[r2SCAN] a-In–Ga–Zn–O with cation ratio In:Ga:Zn = 2:3:1, O atom (bonded to 2 In and 1 Ga at 1.84 to 2.19 Å), no defects, quench #7 (remark: such values missed their lab check; a learned potential made the glass): ¹⁷O quadrupolar coupling constant C_Q = 5.34 MHz, electric field gradient asymmetry parameter = 0.72
[r2SCAN] non-crystalline In-Ga oxide of metal composition In:Ga = 1:2, O atom (bonded to 1 In and 2 Ga; 3.85 Å from the defect) at an O vacancy (charge 0; the missing O was bonded to 3 Ga; nearest metals Ga at 1.5 Å, In at 2.2 Å, Ga at 2.8 Å, Ga at 2.9 Å and Ga at 3.4 Å) (remark: such values missed their lab check; a learned potential made the glass): ¹⁷O quadrupolar coupling constant C_Q = 5.54 MHz, electric field gradient asymmetry parameter = 0.64
[LAK on r²SCAN geometries] amorphous In2O3, O atom (bonded to 4 In; 3.12 Å from the defect) at an O vacancy (charge +2; the missing O was bonded to 3 In; nearest metals In at 2.3 Å, In at 2.3 Å, In at 2.6 Å, In at 3.0 Å and In at 3.5 Å) (remark: such values missed their lab check; a learned potential made the glass; includes a lasting rearrangement of the glass): ¹⁷O quadrupolar coupling constant C_Q = 3.25 MHz
[r2SCAN] a-In–Ga–Zn–O with cation ratio In:Ga:Zn = 2:1:3, O atom (bonded to 2 In and 2 Zn; 2.57 Å from the defect) at interstitial H (charge -1; as H on metal; nearest metals Zn at 1.7 Å, Zn at 1.7 Å, Zn at 2.5 Å, Zn at 2.7 Å and In at 3.0 Å) (remark: such values missed their lab check; a learned potential made the glass; usually not the lowest form at this charge; includes a lasting rearrangement of the glass): ¹⁷O quadrupolar coupling constant C_Q = 2.92 MHz, electric field gradient asymmetry parameter = 0.65
[LAK on r²SCAN geometries] a-In–Ga–Zn–O with cation ratio In:Ga:Zn = 1:3:2, O atom (bonded to 1 Ga and 3 Zn; 2.91 Å from the defect) at an O vacancy holding two H (charge 0; as two H on metals; the missing O was bonded to 1 Ga and 3 Zn; nearest metals Zn at 1.7 Å, Zn at 2.0 Å, Ga at 2.3 Å, Zn at 2.9 Å and Ga at 3.2 Å) (remark: such values missed their lab check; a learned potential made the glass; the sign means little, as η is near 1): ¹⁷O quadrupolar coupling constant C_Q = -2.67 MHz
[r2SCAN] non-crystalline Ga-Zn oxide of metal composition Ga:Zn = 2:1, O atom (neighbours Ga at 1.83 Å (which has 4 O), Zn at 1.89 Å (3 O), Zn at 2.06 Å (4 O); 3.32 Å from the defect) at an O vacancy (charge 0; the missing O was bonded to 2 Ga and 1 Zn; nearest metals Ga at 1.2 Å, Ga at 1.5 Å, Zn at 2.7 Å, Ga at 3.5 Å and Zn at 3.6 Å) (remark: such values missed their lab check; a learned potential made the glass; includes a lasting rearrangement of the glass): ¹⁷O quadrupolar coupling constant C_Q = 5.36 MHz, electric field gradient asymmetry parameter = 0.61
[LAK on r²SCAN geometries] non-crystalline Ga-Zn oxide of metal composition Ga:Zn = 5:1, O atom (bonded to 3 Ga; 3.81 Å from the defect) at an O vacancy (charge +2; the missing O was bonded to 3 Ga; nearest metals Ga at 2.3 Å, Ga at 2.3 Å, Ga at 2.9 Å, Ga at 3.0 Å and Zn at 3.3 Å) (remark: such values missed their lab check; a learned potential made the glass; includes a lasting rearrangement of the glass): ¹⁷O quadrupolar coupling constant C_Q = 6.41 MHz
[HSE06 on r²SCAN geometries] amorphous In-Ga-Zn oxide (In:Ga:Zn = 3:2:1), O atom (bonded to 3 In and 1 Ga; 1.80 Å from the defect) at interstitial H (charge +1; as a hydroxyl; nearest metals Ga at 2.5 Å, In at 2.6 Å, In at 2.7 Å, In at 2.8 Å and In at 2.8 Å) (remark: such values missed their lab check; a learned potential made the glass): ¹⁷O quadrupolar coupling constant C_Q = 3.39 MHz
[HSE06 on r²SCAN geometries] amorphous Ga-Zn oxide (Ga:Zn = 1:1), O atom (bonded to 1 Ga and 2 Zn; 3.12 Å from the defect) at an O vacancy (charge 0; the missing O was bonded to 2 Ga and 1 Zn; nearest metals Ga at 1.4 Å, Zn at 1.9 Å, Ga at 2.0 Å, Ga at 3.3 Å and Ga at 3.4 Å) (remark: such values missed their lab check; a learned potential made the glass): ¹⁷O quadrupolar coupling constant C_Q = -3.43 MHz
[r2SCAN] non-crystalline In-Zn oxide of metal composition In:Zn = 5:1, O atom (bonded to 2 In and 1 Zn at 1.93 to 2.11 Å), no defects, quench #3 (remark: such values missed their lab check; a learned potential made the glass): ¹⁷O quadrupolar coupling constant C_Q = 3.65 MHz, electric field gradient asymmetry parameter = 0.38
[LAK on r²SCAN geometries] a-In–Ga–Zn–O with cation ratio In:Ga:Zn = 1:4:1, O atom (bonded to 2 Ga and 2 Zn; to 3 Ga and 1 Zn without the defect; 2.79 Å from the defect) at interstitial H (charge -1; as a hydroxyl; nearest metals Zn at 2.4 Å, Ga at 2.5 Å, In at 2.6 Å, Zn at 2.7 Å and Zn at 2.7 Å) (remark: such values missed their lab check; a learned potential made the glass; it may ionize in a larger cell; metals trap two of the electrons, and in HSE06 such forms are almost never as stable as charge +1): ¹⁷O quadrupolar coupling constant C_Q = -4.16 MHz
[r2SCAN] a-In–Ga–Zn–O with cation ratio In:Ga:Zn = 2:1:2, O atom (bonded to 1 Ga and 3 Zn at 1.90 to 2.05 Å), no defects, quench #5 (remark: such values missed their lab check; a learned potential made the glass): ¹⁷O quadrupolar coupling constant C_Q = 3.04 MHz, electric field gradient asymmetry parameter = 0.82
[r2SCAN] non-crystalline Ga-Zn oxide of metal composition Ga:Zn = 1:2, O atom (bonded to 1 Ga and 2 Zn at 1.80 to 1.92 Å), no defects, quench #3 (remark: such values missed their lab check; a learned potential made the glass): ¹⁷O quadrupolar coupling constant C_Q = 4.68 MHz, electric field gradient asymmetry parameter = 0.83
[LAK on r²SCAN geometries] non-crystalline In-Zn oxide of metal composition In:Zn = 1:1, O atom (bonded to 1 In and 3 Zn; 3.82 Å from the defect) at an O vacancy holding one H (charge -1; as H on metal; the missing O was bonded to 1 In and 3 Zn; nearest metals Zn at 2.2 Å, Zn at 2.2 Å, Zn at 2.2 Å, In at 2.3 Å and Zn at 2.7 Å) (remark: such values missed their lab check; a learned potential made the glass; it may ionize in a larger cell; metals trap two of the electrons, and in HSE06 such forms are almost never as stable as charge +1): ¹⁷O quadrupolar coupling constant C_Q = 0.44 MHz
[r2SCAN] non-crystalline In-Ga oxide of metal composition In:Ga = 2:1, O atom (bonded to 2 In and 1 Ga; 2.99 Å from the defect) at an O vacancy holding one H (charge +1; as H on metal; the missing O was bonded to 2 In and 1 Ga; nearest metals In at 1.9 Å, Ga at 2.0 Å, In at 2.5 Å, In at 3.4 Å and In at 3.4 Å) (remark: such values missed their lab check; a learned potential made the glass): ¹⁷O quadrupolar coupling constant C_Q = 4.24 MHz, electric field gradient asymmetry parameter = 0.61
[r2SCAN] a-In–Ga–Zn–O with cation ratio In:Ga:Zn = 1:3:6, O atom (bonded to 1 Ga and 3 Zn; 3.27 Å from the defect) at an O vacancy (charge 0; the missing O was bonded to 1 Ga and 2 Zn; nearest metals Zn at 1.3 Å, Ga at 1.6 Å, Ga at 2.8 Å, Zn at 2.9 Å and Zn at 3.4 Å) (remark: such values missed their lab check; a learned potential made the glass): ¹⁷O quadrupolar coupling constant C_Q = 4.70 MHz, electric field gradient asymmetry parameter = 0.42